Computed values

Formula; System; Theory; Remark; Result
hydroxylated α-cristobalite SiO2(101) (single silanols, 4.9 OH/nm²); "reaction Mg-O-H* + Ti(OMe)4 → Mg-O-Ti(OMe)3* + MeOH (next cycle's ligand exchange; following O-H* + MgCp2 → O-Mg(C5H5)* + CpH and then O-Mg(C5H5)* + H2O → O-Mg(OH)* + CpH; the grafted Mg is bonded to two O and one OH of the surface), 1.63 nm² cell"; r2SCAN+rVV10; the starting surface has a lower form; "vacuum-aligned highest occupied eigenvalue of the initial slab -7.20 eV; lowest unoccupied orbital energy of the unreacted slab on the vacuum scale -1.58 eV; transition-state shift in the cell's outward dipole with respect to the surface before the reaction step 0.76 e Å"
HCO adsorbed on the MeCp-precovered Rh(111) surface (1.9 MeCp/nm²); 1.57 nm² cell; optB88-vdW//rev-vdW-DF2; the same calculation in rev-vdW-DF2 missed its lab check on clean surfaces; formation energy E_f with respect to gaseous CH4, H2O and H2 1.11 eV
m-HfO2; Cu_i–Mg_Hf pair, charge 0, spin 1/2, about C1 symmetry, nucleus: Hf with 7 O at 2.00 to 2.28 Å, 3.77 Å from the atom with the most spin; HSE06 hybrid DFT; -; "atomic spin population (Voronoi partitioning) 0.003 electrons; d-projected spin magnetization within the atom's PAW sphere 0.002 electrons"
reaction Hf(CH3)(Cp)* → Hf(CH3)* + (Cp)* on Hf/N-terminated HfN(100); -; RPBE//rev-vdW-DF2; DFT didn't follow the whole path; activation energy from the adsorbed reactant 1.90 eV